Calculated properties

## aqueous SiH2(SiH3)-H + OH⁻ reaction (Si-H cleavage, Si cluster model), 3 additional explicit water molecules, 1 M etchant, associative pathway, not the lowest path found
ωB97M-V/SMD//B3LYP-D4 results
remark: this method missed its lab check
Gibbs energy barrier at 25 °C (largest rise from the reactants or any minimum reached first): 78.4 kJ/mol

## H2O2-induced oxidation in water of the Si–Ge linkage in a SiH(GeH3)(OH)–GeH3 cluster representing SiGe, 1 M etchant, +3 explicit H2O, multi-step oxidation
LC-ωPBE-D3(BJ)/SMD//B3LYP-D4 results
remark: this method missed its lab check; ωB97M-V's barriers for Ge and SiGe are far above those from measured etch rates
Gibbs energy barrier at 25 °C (largest rise from the reactants or any minimum reached first): 109.6 kJ/mol
log10 of the Eyring rate per bond in s⁻¹ (25 °C, 1 mol/L of etchant): -6.4

## reaction of HF with GeH2(OH)–TeGeH3 (model compound for GeTe) that cleaves the Ge–Te linkage in aqueous solution, 3 extra explicit H2O, [etchant] = 1 M, associative pathway
LC-ωPBE-D3(BJ)/SMD//B3LYP-D4 results
remark: this method missed its lab check
Gibbs energy barrier at 25 °C (largest rise from the reactants or any minimum reached first): 66.8 kJ/mol
log10 of the Eyring rate per bond in s⁻¹ (25 °C, 1 mol/L of etchant): 1.1

## OH⁻-induced splitting of SiH(SiH3)2-GeH3 (SiGe model cluster) at its Si–Ge bond under aqueous conditions, 3 additional explicit water molecules, 1 M etchant, direct pathway without an adduct, not the lowest path found
ωB97M-V/C-PCM//B3LYP-D4 results
remark: this method missed its lab check; ωB97M-V's barriers for Ge and SiGe are far above those from measured etch rates
Gibbs energy barrier at 25 °C (largest rise from the reactants or any minimum reached first): 61.2 kJ/mol

## aqueous germanium–germanium bond oxidation in the GeF3–GeH3 cluster model of Ge with HO2⁻ as the oxidant, 1 M etchant, +3 explicit H2O, multi-step oxidation
r2SCAN-D4/SMD//B3LYP-D4 results
remark: this method missed its lab check; ωB97M-V's barriers for Ge and SiGe are far above those from measured etch rates
Gibbs energy barrier at 25 °C (largest rise from the reactants or any minimum reached first): 80.9 kJ/mol
log10 of the Eyring rate per bond in s⁻¹ (25 °C, 1 mol/L of etchant): -1.4

## aqueous etch step in which HF breaks the Si-N bond of SiF2-NH in silicon nitride modeled as the ring cluster SiF2NH(SiH2NH)2, 3 additional explicit water molecules, 1 M etchant, associative pathway, not the lowest path found
r2SCAN-D4/SMD//B3LYP-D4 results
remark: this method missed its lab check; ωB97M-V's Si-N barriers are far below those from measured etch rates
Gibbs energy barrier at 25 °C (largest rise from the reactants or any minimum reached first): 52.7 kJ/mol

## the aqueous cleavage of the Si-Ge bond of SiH(OH)2-GeH3 (a cluster model of SiGe) by OH⁻, 3 further explicit waters, etchant at 1 mol/L, associative path
ωB97M-V/C-PCM//B3LYP-D4 results
remark: this method missed its lab check; ωB97M-V's barriers for Ge and SiGe are far above those from measured etch rates
Gibbs energy barrier at 25 °C (largest rise from the reactants or any minimum reached first): 40.0 kJ/mol
log10 of the Eyring rate per bond in s⁻¹ (25 °C, 1 mol/L of etchant): 5.8

## the aqueous cleavage of the Si-H bond of Si(SiH3)F2-H (a cluster model of silicon) by F⁻, 3 further explicit waters, etchant at 1 mol/L, associative path
LC-ωPBE-D3(BJ)/SMD//B3LYP-D4 results
remark: this method missed its lab check
Gibbs energy barrier at 25 °C (largest rise from the reactants or any minimum reached first, even off the path): 92.0 kJ/mol
log10 of the Eyring rate per bond in s⁻¹ (25 °C, 1 mol/L of etchant): -3.3

## Si-O acid hydrolysis step in wet etching of Al silicate with aqueous H3O⁺ (cluster model Si(OH)3-OAl(OH)2(H2O)), 3 additional explicit water molecules, 1 M etchant, associative pathway, not the lowest path found
LC-ωPBE-D3(BJ)/SMD//B3LYP-D4 results
remark: this method missed its lab check; the metal has fewer neighbors than in many solids, so may react far more easily than its film; the metal may hold too few waters; forms with a further bridge, which can be much lower, were left out
Gibbs energy barrier at 25 °C (largest rise from the reactants or any minimum reached first): 79.3 kJ/mol

## Si–Si bond scission by aqueous HF2⁻ in Si(SiH3)(SnH3)(OH)-SiH3 (SiGeSn cluster model), 3 extra explicit H2O, [etchant] = 1 M, associative pathway
r2SCAN-D4/SMD//B3LYP-D4 results
remark: this method missed its lab check; B3LYP-D4 and ωB97M-V disagree, so the saddle may be misplaced
Gibbs energy barrier at 25 °C (largest rise from the reactants or any minimum reached first): 89.7 kJ/mol
log10 of the Eyring rate per bond in s⁻¹ (25 °C, 1 mol/L of etchant): -2.9

## Si–N bond-breaking reaction between OH⁻ and a cluster mimicking silicon nitride (Si(OH)3-N(SiH3)2) under aqueous conditions, 3 extra explicit H2O, [etchant] = 1 M, associative pathway
ωB97M-V/C-PCM//B3LYP-D4 results
remark: this method missed its lab check; ωB97M-V's Si-N barriers are far below those from measured etch rates
Gibbs energy barrier at 25 °C (largest rise from the reactants or any minimum reached first): 65.9 kJ/mol
log10 of the Eyring rate per bond in s⁻¹ (25 °C, 1 mol/L of etchant): 1.2

## water attack on cluster-modeled SiGe (GeH2(OH)-SiH3) with Ge-Si bond rupture in aqueous solution, 3 additional explicit water molecules, pure water, direct pathway without an adduct, not the lowest path found
LC-ωPBE-D3(BJ)/SMD//B3LYP-D4 results
remark: this method missed its lab check; ωB97M-V's barriers for Ge and SiGe are far above those from measured etch rates
Gibbs energy barrier at 25 °C (largest rise from the reactants or any minimum reached first): 182.5 kJ/mol

## aqueous cleavage of the Si-O bond of Si(OH)-O at a bridgehead of the cage Si(OSiH2O)3SiH (a cluster model of SiO2) by F⁻, 3 extra explicit H2O, [etchant] = 1 M, associative pathway
LC-ωPBE-D3(BJ)/SMD//B3LYP-D4 results
remark: this method missed its lab check
Gibbs energy barrier at 25 °C (largest rise from the reactants or any minimum reached first): 67.6 kJ/mol
log10 of the Eyring rate per bond in s⁻¹ (25 °C, 1 mol/L of etchant): 1.0

## aqueous cleavage of the In-O bond of In(OH)2(H2O)-OGa(OH)2(H2O) (a cluster model of an oxide of In, Ga, Zn or Sn, such as IGZO or ITO) by HF with H3O⁺, via initial addition of the incoming ligand to the metal, 1 M etchant as a preformed complex, 3 added explicit waters
ωB97M-V/SMD//B3LYP-D4 results
remark: this method missed its lab check; the metal has fewer neighbors than in many solids, so may react far more easily than its film; the metal may hold too few waters; ωB97M-V's barriers on metals are below measured ones; forms with a further bridge, which can be much lower, were left out
Gibbs energy barrier at 25 °C (largest rise from the reactants or any minimum reached first): 56.5 kJ/mol
log10 of the Eyring rate per bond in s⁻¹ (25 °C, 1 mol/L of preassociated etchant): 2.9

## Si–N bond rupture upon H3PO4 attack on the silicon nitride model compound Si(NHSiH3)3-NH2 in aqueous media, 3 extra explicit H2O, [etchant] = 1 M, associative pathway
r2SCAN-D4/SMD//B3LYP-D4 results
remark: this method missed its lab check; ωB97M-V's Si-N barriers are far below those from measured etch rates
Gibbs energy barrier at 25 °C (largest rise from the reactants or any minimum reached first): 26.9 kJ/mol
log10 of the Eyring rate per bond in s⁻¹ (25 °C, 1 mol/L of etchant): 8.1

## aqueous-phase Si-N cleavage by HF + AcOH in Si(NH2)3-NH2 (SiN cluster model), 3 extra explicit H2O, [preassociated etchant] = 1 M, associative alternative to the lowest-energy path found
r2SCAN-D4/SMD//B3LYP-D4 results
remark: this method missed its lab check; ωB97M-V's Si-N barriers are far below those from measured etch rates
Gibbs energy barrier at 25 °C (largest rise from the reactants or any minimum reached first): 38.9 kJ/mol

## water attack on cluster-modeled GeO2 (Ge(OH)2F-OGe(OH)3) with Ge-O bond rupture in aqueous solution, neat H₂O, associative path, 3 added explicit H₂O
PBE0-D3(BJ)/SMD//B3LYP-D4 results
remark: this method missed its lab check
Gibbs energy barrier at 25 °C (largest rise from the reactants or any minimum reached first): 21.6 kJ/mol
log10 of the Eyring rate per bond in s⁻¹ (25 °C, in pure water): 9.0

## OH⁻-induced splitting of GeH(SiH3)2-SiH3 (SiGe model cluster) at its Ge–Si bond under aqueous conditions, microsolvated by 3 additional H2O, c(etchant) = 1 mol/L, direct path without an adduct
ωB97M-V/C-PCM//B3LYP-D4 results
remark: this method missed its lab check; ωB97M-V's barriers for Ge and SiGe are far above those from measured etch rates
Gibbs energy barrier at 25 °C (largest rise from the reactants or any minimum reached first): 122.9 kJ/mol
log10 of the Eyring rate per bond in s⁻¹ (25 °C, 1 mol/L of etchant): -8.7

## the aqueous oxidation of the Si-Sn bond of SiF3-SnH3 (a cluster model of SiGeSn) by HO2⁻, 3 further explicit waters, etchant at 1 mol/L, an alternative to the lowest path found, multistep oxidation
ωB97M-V/SMD//B3LYP-D4 results
remark: this method missed its lab check; rough, as a constrained structure stands in for a saddle
Gibbs energy barrier at 25 °C (largest rise from the reactants or any minimum reached first): 45.4 kJ/mol

## the aqueous cleavage of the Si-N bond of Si(NH2)2F-NHSiH3 (a cluster model of silicon nitride) by HF2⁻ with NH4⁺, 3 further explicit waters, etchant at 1 mol/L, its parts already together, an alternative to the lowest path found, associative path
ωB97M-V/SMD//B3LYP-D4 results
remark: this method missed its lab check; ωB97M-V's Si-N barriers are far below those from measured etch rates
Gibbs energy barrier at 25 °C (largest rise from the reactants or any minimum reached first): 41.6 kJ/mol

## Si–N bond rupture upon H3PO4 attack on the silicon nitride model compound Si(NH2)2F-NHSiH3 in aqueous media, 4 extra explicit H2O, [etchant] = 1 M, associative pathway
ωB97M-V/SMD//B3LYP-D4 results
remark: this method missed its lab check; probably overstates the barrier, as another protonated group would leave first; ωB97M-V's Si-N barriers are far below those from measured etch rates
Gibbs energy barrier at 25 °C (largest rise from the reactants or any minimum reached first): 34.6 kJ/mol
log10 of the Eyring rate per bond in s⁻¹ (25 °C, 1 mol/L of etchant): 6.7

## H3PO4-assisted attack of water on Si(OH)3-OGa(OH)2(H2O) (a cluster representing gallium silicate) that breaks the Si–O bond in aqueous solution, 3 additional explicit water molecules, 1 M etchant, associative pathway, not the lowest path found
ωB97M-V/SMD//B3LYP-D4 results
remark: this method missed its lab check; the metal has fewer neighbors than in many solids, so may react far more easily than its film; the metal may hold too few waters; forms with a further bridge, which can be much lower, were left out
Gibbs energy barrier at 25 °C (largest rise from the reactants or any minimum reached first): 81.0 kJ/mol

## reaction of H3PO4 with Si(OSiH3)3–OSiH3 (model compound for SiO2) that cleaves the Si–O linkage in aqueous solution, 3 additional explicit water molecules, 1 M etchant, associative pathway, not the lowest path found
LC-ωPBE-D3(BJ)/SMD//B3LYP-D4 results
remark: this method missed its lab check
Gibbs energy barrier at 25 °C (largest rise from the reactants or any minimum reached first): 76.6 kJ/mol

## aqueous-phase Si-Si bond-breaking reaction of OH⁻ with SiH2-SiH2 in cyclic SiH2(SiH2)5 (a model compound for amorphous Si), 3 extra explicit H2O, [etchant] = 1 M, associative pathway
ωB97M-V/SMD//B3LYP-D4 results
remark: this method missed its lab check
Gibbs energy barrier at 25 °C (largest rise from the reactants or any minimum reached first): 52.5 kJ/mol
log10 of the Eyring rate per bond in s⁻¹ (25 °C, 1 mol/L of etchant): 3.6
log10 of the second-order Eyring rate constant per bond in L mol⁻¹ s⁻¹ (25 °C, dilute limit): 3.6